Simulation summary

| compound | symmetry | system | functional | remark | formation energy [eV] |
|---|---|---|---|---|---|
| Hf3TiN4 | Pm-3m | neutral Ti-on-Hf antisite, 32-atom cell, from the pure elements | DFT-PBE | doubtful | 0.11 |
| rhombohedral ordered AgCl0.5Br0.5 | R-3m, rhombohedral | neutral Cl vacancy (VCl), biaxially strained by -1.5% in the (0001) plane ({111} in cubic notation), cell of 28 atoms, elemental reference states | PET-OMAD-S (machine-learned potential) | - | 2.53 |
| Sn2S3Te | P3m1 | neutral Te-on-Sn antisite (next to 3 S and 3 Te), 24-atom cell, from the pure elements | PET-OMAD-S (machine-learned potential) | doubtful: it includes the strain energy of another functional's geometry | 0.92 |
| trigonal BGa5P6 | P3m1, trigonal | neutral B on the Ga site (BGa) (site 2 of 5), 36-atom simulation cell, with respect to the elemental phases | rev-vdW-DF2 | doubtful: it includes the strain energy of another functional's geometry | 0.39 |
| hexagonal MoS4Sn | P-6m2, hexagonal | neutral Sn self-interstitial (Sn_i), 24-atom simulation cell, with respect to the elemental phases | MACE-MPA-0 (machine-learned potential) | doubtful: it includes the strain energy of another functional's geometry | 1.15 |
| trigonal GeSi2 | P3m1, trigonal | neutral Ge vacancy (VGe) (site 3 of 4), Ge-rich case, periodic cell with 48 atoms | DFT (LDA) | doubtful | 3.13 |
| trigonal C6Si5Ti | P3m1, trigonal | neutral Si vacancy (VSi) (site 2 of 5), 48-atom simulation cell, with respect to the elemental phases | DFT-PBEsol | - | 6.94 |
| In2PAs | P3m1 | neutral In-on-P antisite, 36-atom cell, from the pure elements | PET-OMat-S+D3(BJ) (machine-learned potential) | - | 2.20 |
| trigonal ordered W0.5Mo0.5S0.5Te1.5 | P3m1, trigonal | neutral Mo on the S site (MoS), 24-atom simulation cell, with respect to the elemental phases | MACE-MPA-0 (machine-learned potential) | doubtful: it includes the strain energy of another functional's geometry | 4.14 |
| Sc2Ge2Te5 | P-3m1 | neutral H interstitial, 36-atom cell, from the pure elements | rev-vdW-DF2 | - | 2.10 |
| trigonal ordered Sn0.5Si1.5GeC | P3m1, trigonal | neutral Ge vacancy (VGe) (site 1 of 2), 32-atom simulation cell, with respect to the elemental phases | PET-OMAD-S (machine-learned potential) | - | 1.63 |
| monoclinic potassium chloroaurate | P21/c, monoclinic | neutral Cl vacancy (VCl) (site 2 of 4), 24-atom simulation cell, with respect to the elemental phases | PET-OMat-S (machine-learned potential) | - | 1.69 |
| pyrargyrite (silver orthothioantimonite) | - | neutral S vacancy (VS), 28-atom simulation cell, with respect to the elemental phases | DFT-PBE | - | 1.52 |
| HfZrO4 | I41/a | neutral Zr vacancy, 24-atom cell, from the pure elements | DFT (r2SCAN) | - | 16.91 |
| MgZn2O3 | Cm | neutral Mg-on-Zn antisite (site 3 of 4), 36-atom cell, from the pure elements | DFT-PBE | - | -2.46 |
| TiSnSe4 | P-3m1 | neutral Se vacancy (next to 3 Ti), 24-atom cell, from the pure elements | PET-OMat-S (machine-learned potential) | doubtful: it includes the strain energy of another functional's geometry | 1.90 |
| monoclinic AsS2Sb2 | C2/m, monoclinic | neutral Sb on the As site (SbAs), 30-atom simulation cell, with respect to the elemental phases | MACE-MPA-0 (machine-learned potential) | - | 0.10 |
| Bi2RuFeO6 | R3 | neutral O vacancy (4-fold site), 30-atom cell, from the pure elements | DFT-PBE | not the ground state; doubtful | 2.96 |
| rhombohedral Al2NP | R-3m, rhombohedral | neutral O in an interstitial position (O_i), 28-atom simulation cell, with respect to the elemental phases | DFT (r2SCAN) | doubtful | -3.44 |
| Co3NiSi8 | I4/mmm | neutral C interstitial, 24-atom cell, from the pure elements | DFT-PBE | - | 3.59 |
| trigonal Ba3N | P-31m, trigonal | neutral Ba vacancy (VBa), Ba-rich case, periodic cell with 24 atoms | r²SCAN+D4 | doubtful: it includes the strain energy of another functional's geometry | 0.85 |
| cubic dinickel silicide | Fm-3m, cubic | neutral Ni vacancy (VNi), Ni-rich case, periodic cell with 24 atoms | RPBE | doubtful: it includes the strain energy of another functional's geometry | 1.43 |
| L12 lanthanum tristannide | Pm-3m, cubic | neutral La vacancy (VLa), La-rich case, periodic cell with 32 atoms | DFT-PBE | doubtful: it includes the strain energy of another functional's geometry | 1.81 |
| orthorhombic MoN4NbZr2 | Pmm2, orthorhombic | neutral Zr vacancy (VZr) (site 2 of 2), 32-atom simulation cell, with respect to the elemental phases | SevenNet-0 (machine-learned potential) | - | 2.98 |